First-principles data

When Cu2Sc2STe3 (space group C2) is calculated with MACE-MPA-0 (machine-learned potential) (remark: without LO-TO splitting), the highest optical phonon frequency at Γ is 322 1/cm.
We ran r2SCAN+D3(BJ) on scheelite-type LuVO4 (remark: doubtful: it includes the strain energy of another functional's geometry) and found that its formation energy is -3.25 eV per atom.
When In4GeSb2Te (space group I-42m) is calculated with PBEsol+D3(BJ), the cell volume per atom is 32.9 A^3/atom.
We ran r2SCAN on Ge5S2Se3 (space group I4/mmm) and found that its cell volume per atom is 21.3 A^3/atom.